Calculated properties

Within transition-state theory with Eckart tunneling on PBE0-D3(BJ)//ωB97X-D3(BJ), the gas-phase reaction Hf(N(CH3)2)3Cp + cyclo[CH2SiH2CH2SiH2] → Hf(CH2SiH2CH2SiH2(cyclo[CHCHCHCHCH]))(N(CH3)2)3 (second reactant: a molecular model of a carbosilane ring of two Si; surface modeled: a low-k organosilicate) (remark: not checked against measurements; another of the model's groups binds in the highest saddle, which may lie too low) is found to have a log10(k∞/cm³ molecule⁻¹ s⁻¹) at 100 °C of -42.0, a log10(k∞/cm³ molecule⁻¹ s⁻¹) at 200 °C of -36.4, a log10(k∞/cm³ molecule⁻¹ s⁻¹) at 300 °C of -32.8 and a log10(k∞/cm³ molecule⁻¹ s⁻¹) at 400 °C of -30.2.
the gas-phase reaction Ru(CH₂CHCH₂)₂(cod) + AlCl₃ → Ru(CH₂CHCH₂)Cl(cod) + Al(CH₂CHCH₂)Cl₂ (cod: 1,5-cyclooctadiene) was studied in transition-state theory with Eckart tunneling on PW6B95-D3(BJ)//ωB97X-D3(BJ) (remark: not checked against measurements; in ωB97M-V at 300 °C it's limited by the products' separation, so only an upper bound), where its log10(k∞/cm³ molecule⁻¹ s⁻¹) at 100 °C equals -23.1, its log10(k∞/cm³ molecule⁻¹ s⁻¹) at 200 °C equals -19.7, its log10(k∞/cm³ molecule⁻¹ s⁻¹) at 300 °C equals -17.4 and its log10(k∞/cm³ molecule⁻¹ s⁻¹) at 400 °C equals -16.0.
Within transition-state theory with Eckart tunneling on ωB97M-V//ωB97X-D3(BJ), the gas-phase oxidative addition WCp2 + H2 → WH2Cp2 (remark: this method missed its lab check on rates; spin-contaminated; needs a change of spin, so may be far slower; another path, which needs no crossing of spins, may set the rate; may be far slower at low pressure; strong spin-orbit coupling is left out) is found to have a common logarithm of the limiting high-pressure second-order rate constant in cm³/(molecule·s) at 100 °C via the singlet pathway of -17.4, a common logarithm of the limiting high-pressure second-order rate constant in cm³/(molecule·s) at 200 °C via the singlet pathway of -16.0, a common logarithm of the limiting high-pressure second-order rate constant in cm³/(molecule·s) at 300 °C via the singlet pathway of -15.0 and a common logarithm of the limiting high-pressure second-order rate constant in cm³/(molecule·s) at 400 °C via the singlet pathway of -14.3.
Within transition-state theory with Eckart tunneling on PW6B95-D3(BJ)//ωB97X-D3(BJ), the gas-phase protolysis RhCp(CO)2 + HBr → RhBr(CO)₂ + CpH (remark: the same calculation in ωB97M-V missed its lab check on rates; a lower saddle may exist) is found to have a log10(k∞/cm³ molecule⁻¹ s⁻¹) at 100 °C of -26.5, a log10(k∞/cm³ molecule⁻¹ s⁻¹) at 200 °C of -23.9, a log10(k∞/cm³ molecule⁻¹ s⁻¹) at 300 °C of -22.1 and a log10(k∞/cm³ molecule⁻¹ s⁻¹) at 400 °C of -20.9.
Within transition-state theory with Eckart tunneling on ωB97M-V//ωB97X-D3(BJ) (ωB97X-V for some structures), Ru(C₆H₆) + CH₄ → RuH(C₆H₆)(CH₃) (gas phase, oxidative addition) (remark: this method missed its lab check on rates; spin-contaminated; a lower saddle may exist; needs a change of spin, so may be far slower; a far lower saddle may exist; may be far slower at low pressure; a path in another spin may be far faster) is found to have a common logarithm of the limiting high-pressure second-order rate constant in cm³/(molecule·s) at 100 °C via the singlet pathway of -15.4, a common logarithm of the limiting high-pressure second-order rate constant in cm³/(molecule·s) at 200 °C via the singlet pathway of -14.8, a common logarithm of the limiting high-pressure second-order rate constant in cm³/(molecule·s) at 300 °C via the singlet pathway of -14.4 and a common logarithm of the limiting high-pressure second-order rate constant in cm³/(molecule·s) at 400 °C via the singlet pathway of -14.0.
Within transition-state theory with Eckart tunneling on PBE0-D3(BJ)//ωB97X-D3(BJ), gas-phase Sb(N(CH₃)₂)3 + N₂H₄ → Sb(N(CH₃)₂)2(NH₂NH) + HN(CH₃)₂ (remark: the same calculation in ωB97M-V missed its lab check on rates; part of the path wasn't followed, so the barrier may be higher) is found to have a log10(k∞/cm³ molecule⁻¹ s⁻¹) at 100 °C of -22.6, a log10(k∞/cm³ molecule⁻¹ s⁻¹) at 200 °C of -21.0, a log10(k∞/cm³ molecule⁻¹ s⁻¹) at 300 °C of -19.9 and a log10(k∞/cm³ molecule⁻¹ s⁻¹) at 400 °C of -19.1.
Within transition-state theory with Eckart tunneling on ωB97M-V//ωB97X-D3(BJ), the gas-phase ligand exchange TaH3I2 + SiH4 → TaH4I + SiH3I (remark: not checked against measurements) is found to have a log10(k∞/cm³ molecule⁻¹ s⁻¹) at 100 °C of -24.1, a log10(k∞/cm³ molecule⁻¹ s⁻¹) at 200 °C of -21.3, a log10(k∞/cm³ molecule⁻¹ s⁻¹) at 300 °C of -20.0 and a log10(k∞/cm³ molecule⁻¹ s⁻¹) at 400 °C of -19.2.
the gas-phase reaction between Ta(CH₃)₃Cl₂ and NH₂ yielding Ta(CH₂)(CH₃)₂Cl₂ and NH₃ by abstraction was studied in transition-state theory with Eckart tunneling on ωB97M-V//ωB97X-D3(BJ) (remark: not checked against measurements), where its log10(k∞/cm³ molecule⁻¹ s⁻¹) at 100 °C equals -16.6, its log10(k∞/cm³ molecule⁻¹ s⁻¹) at 200 °C equals -15.9, its log10(k∞/cm³ molecule⁻¹ s⁻¹) at 300 °C equals -15.4 and its log10(k∞/cm³ molecule⁻¹ s⁻¹) at 400 °C equals -15.0.
the gas-phase abstraction SiH2I2 + SiCl3 → SiH2I + SiCl3I was studied in transition-state theory with Eckart tunneling on PW6B95-D3(BJ)//ωB97X-D3(BJ), where its log10(k∞/cm³ molecule⁻¹ s⁻¹) at 100 °C equals -15.1, its log10(k∞/cm³ molecule⁻¹ s⁻¹) at 200 °C equals -14.9, its log10(k∞/cm³ molecule⁻¹ s⁻¹) at 300 °C equals -14.8 and its log10(k∞/cm³ molecule⁻¹ s⁻¹) at 400 °C equals -14.7.
Within transition-state theory with Eckart tunneling on PW6B95-D3(BJ)//ωB97X-D3(BJ), the gas-phase oxidative addition Rh(hfac)(CO)₂ + SiH₂Cl₂ → Rh(SiH₂Cl)(hfac)Cl(CO)₂, hfac = 1,1,1,5,5,5-hexafluoropentane-2,4-dionate (hfac: hexafluoroacetylacetonate) (remark: the same calculation in ωB97M-V missed its lab check on rates; may be far slower at low pressure) is found to have a log10(k∞/cm³ molecule⁻¹ s⁻¹) at 100 °C of -28.5, a log10(k∞/cm³ molecule⁻¹ s⁻¹) at 200 °C of -25.7, a log10(k∞/cm³ molecule⁻¹ s⁻¹) at 300 °C of -23.9 and a log10(k∞/cm³ molecule⁻¹ s⁻¹) at 400 °C of -22.6.
IrCl₃ + H₂O → IrH(OH)Cl₃ (gas phase, oxidative addition) was studied in transition-state theory with Eckart tunneling on PBE0-D3(BJ)//ωB97X-D3(BJ) (remark: the same calculation in ωB97M-V missed its lab check on rates; may be far slower at low pressure; the pair may be trapped as a complex; strong spin-orbit coupling is left out), where its log10(k∞/cm³ molecule⁻¹ s⁻¹) at 100 °C equals -20.3, its log10(k∞/cm³ molecule⁻¹ s⁻¹) at 200 °C equals -18.9, its log10(k∞/cm³ molecule⁻¹ s⁻¹) at 300 °C equals -17.9 and its log10(k∞/cm³ molecule⁻¹ s⁻¹) at 400 °C equals -17.2.
Within transition-state theory with Eckart tunneling on CCSD(T)//ωB97X-D3(BJ), the protonolysis reaction Al(CH₃)₃(g) + PH₃(g) → Al(CH₃)₂(PH₂)(g) + CH₄(g) (remark: the same calculation in ωB97M-V missed its lab check on rates) is found to have a log10(k∞/cm³ molecule⁻¹ s⁻¹) at 100 °C of -26.3, a log10(k∞/cm³ molecule⁻¹ s⁻¹) at 200 °C of -23.6, a log10(k∞/cm³ molecule⁻¹ s⁻¹) at 300 °C of -21.8 and a log10(k∞/cm³ molecule⁻¹ s⁻¹) at 400 °C of -20.4.
Within transition-state theory with Eckart tunneling on ωB97M-V//ωB97X-D3(BJ), the homogeneous gas reaction of RhH(CO)₃ with N₂O yielding RhH(O)(CO)₃ and N₂ by transfer of an oxygen atom (remark: this method missed its lab check on rates; part of the path wasn't followed, so the barrier may be higher; a far lower saddle may exist) is found to have a log10(k∞/cm³ molecule⁻¹ s⁻¹) at 100 °C of -39.5, a log10(k∞/cm³ molecule⁻¹ s⁻¹) at 200 °C of -33.8, a log10(k∞/cm³ molecule⁻¹ s⁻¹) at 300 °C of -30.0 and a log10(k∞/cm³ molecule⁻¹ s⁻¹) at 400 °C of -27.4.
Within transition-state theory with Eckart tunneling on r2SCAN-D4//ωB97X-D3(BJ), the gas-phase protolysis WH2Cp2 + CH3C(O)OH → WH(CH3C(O)O)Cp2 + H2 (remark: the same calculation in ωB97M-V missed its lab check on rates) is found to have a log10(k∞/cm³ molecule⁻¹ s⁻¹) at 100 °C of -35.3, a log10(k∞/cm³ molecule⁻¹ s⁻¹) at 200 °C of -30.9, a log10(k∞/cm³ molecule⁻¹ s⁻¹) at 300 °C of -28.0 and a log10(k∞/cm³ molecule⁻¹ s⁻¹) at 400 °C of -25.9.
gas-phase ligand exchange between SnCl₄ and GeH₄ to form SnHCl₃ and GeH₃Cl was studied in transition-state theory with Eckart tunneling on CCSD(T)//ωB97X-D3(BJ) (remark: not checked against measurements; its basis overbinds saddles with such heavy atoms, so the barrier is probably too low), where its log10(k∞/cm³ molecule⁻¹ s⁻¹) at 100 °C equals -33.9, its log10(k∞/cm³ molecule⁻¹ s⁻¹) at 200 °C equals -29.4, its log10(k∞/cm³ molecule⁻¹ s⁻¹) at 300 °C equals -26.4 and its log10(k∞/cm³ molecule⁻¹ s⁻¹) at 400 °C equals -24.3.
the gas-phase protolysis TaCp(CO)4 + N2H4 → Ta(NH2NH)(CO)4 + CpH was studied in transition-state theory with Eckart tunneling on PW6B95-D3(BJ)//ωB97X-D3(BJ) (remark: the same calculation in ωB97M-V missed its lab check on rates), where its log10(k∞/cm³ molecule⁻¹ s⁻¹) at 100 °C equals -34.2, its log10(k∞/cm³ molecule⁻¹ s⁻¹) at 200 °C equals -30.2, its log10(k∞/cm³ molecule⁻¹ s⁻¹) at 300 °C equals -27.6 and its log10(k∞/cm³ molecule⁻¹ s⁻¹) at 400 °C equals -25.7.
Within transition-state theory with Eckart tunneling on ωB97M-V//ωB97X-D3(BJ), the gas-phase protolysis SiF3NH2 + NH3 → SiF2(NH2)2 + HF (remark: this method missed its lab check on rates) is found to have a log10(k∞/cm³ molecule⁻¹ s⁻¹) at 100 °C of -26.4, a log10(k∞/cm³ molecule⁻¹ s⁻¹) at 200 °C of -23.8, a log10(k∞/cm³ molecule⁻¹ s⁻¹) at 300 °C of -22.1 and a log10(k∞/cm³ molecule⁻¹ s⁻¹) at 400 °C of -20.9.
Within transition-state theory with Eckart tunneling on CCSD(T)//ωB97X-D3(BJ), the protonolysis reaction AlHCl₂(g) + H₂(g) → AlH₂Cl(g) + HCl(g) (remark: the same calculation in ωB97M-V missed its lab check on rates) is found to have a log10(k∞/cm³ molecule⁻¹ s⁻¹) at 100 °C of -32.2, a log10(k∞/cm³ molecule⁻¹ s⁻¹) at 200 °C of -27.8, a log10(k∞/cm³ molecule⁻¹ s⁻¹) at 300 °C of -25.0 and a log10(k∞/cm³ molecule⁻¹ s⁻¹) at 400 °C of -22.9.
Within transition-state theory with Eckart tunneling on CCSD(T)//ωB97X-D3(BJ), the protolysis SiF₂(CH₃)(N(CH₃)₂) + HF → SiF₃N(CH₃)₂ + CH₄ (gas phase) (remark: the same calculation in ωB97M-V missed its lab check on rates) is found to have a log10(k∞/cm³ molecule⁻¹ s⁻¹) at 100 °C of -33.9, a log10(k∞/cm³ molecule⁻¹ s⁻¹) at 200 °C of -29.7, a log10(k∞/cm³ molecule⁻¹ s⁻¹) at 300 °C of -27.0 and a log10(k∞/cm³ molecule⁻¹ s⁻¹) at 400 °C of -25.0.
Within transition-state theory with Eckart tunneling on r2SCAN-D4//ωB97X-D3(BJ), the protonolysis reaction HfI₄(g) + H₂O₂(g) → Hf(OOH)I₃(g) + HI(g) (remark: the same calculation in ωB97M-V missed its lab check on rates) is found to have a log10(k∞/cm³ molecule⁻¹ s⁻¹) at 100 °C of -13.0, a log10(k∞/cm³ molecule⁻¹ s⁻¹) at 200 °C of -13.2, a log10(k∞/cm³ molecule⁻¹ s⁻¹) at 300 °C of -13.3 and a log10(k∞/cm³ molecule⁻¹ s⁻¹) at 400 °C of -13.3.
the protonolysis reaction SiHCl(OH)₂(g) + H₂O(g) → SiH(OH)₃(g) + HCl(g) was studied in transition-state theory with Eckart tunneling on PW6B95-D3(BJ)//ωB97X-D3(BJ) (remark: the same calculation in ωB97M-V missed its lab check on rates), where its log10(k∞/cm³ molecule⁻¹ s⁻¹) at 100 °C equals -22.9, its log10(k∞/cm³ molecule⁻¹ s⁻¹) at 200 °C equals -21.1, its log10(k∞/cm³ molecule⁻¹ s⁻¹) at 300 °C equals -19.9 and its log10(k∞/cm³ molecule⁻¹ s⁻¹) at 400 °C equals -19.0.
vapor-phase SiCl₂ insertion into a bond of Pt(CH₃)₂(CO)₂ producing Pt(SiCl₂CH₃)(CH₃)(CO)₂ was studied in transition-state theory with Eckart tunneling on r2SCAN-D4//ωB97X-D3(BJ) (remark: the same calculation in ωB97M-V missed its lab check on rates; overstated, as the saddle lies below the reactants; may be far slower at low pressure), where its log10(k∞/cm³ molecule⁻¹ s⁻¹) at 100 °C equals -11.2, its log10(k∞/cm³ molecule⁻¹ s⁻¹) at 200 °C equals -12.1, its log10(k∞/cm³ molecule⁻¹ s⁻¹) at 300 °C equals -12.7 and its log10(k∞/cm³ molecule⁻¹ s⁻¹) at 400 °C equals -13.1.
the protonolysis reaction WOF₄(g) + H₂O₂(g) → WO(OOH)F₃(g) + HF(g) was studied in transition-state theory with Eckart tunneling on PBE0-D3(BJ)//ωB97X-D3(BJ) (remark: the same calculation in ωB97M-V missed its lab check on rates), where its log10(k∞/cm³ molecule⁻¹ s⁻¹) at 100 °C equals -18.4, its log10(k∞/cm³ molecule⁻¹ s⁻¹) at 200 °C equals -17.4, its log10(k∞/cm³ molecule⁻¹ s⁻¹) at 300 °C equals -16.8 and its log10(k∞/cm³ molecule⁻¹ s⁻¹) at 400 °C equals -16.3.
Within transition-state theory with Eckart tunneling on PBE0-D3(BJ)//ωB97X-D3(BJ), the gas-phase oxygen transfer Rh(acac) + N2O → RhO(acac) + N2 (acac: acetylacetonate) (remark: the same calculation in ωB97M-V missed its lab check on rates; a ground state's spin is unsure; a lower saddle may exist; a far lower saddle may exist) is found to have a log10(k∞/cm³ molecule⁻¹ s⁻¹) at 100 °C of -14.4, a log10(k∞/cm³ molecule⁻¹ s⁻¹) at 200 °C of -14.3, a log10(k∞/cm³ molecule⁻¹ s⁻¹) at 300 °C of -14.2 and a log10(k∞/cm³ molecule⁻¹ s⁻¹) at 400 °C of -14.1.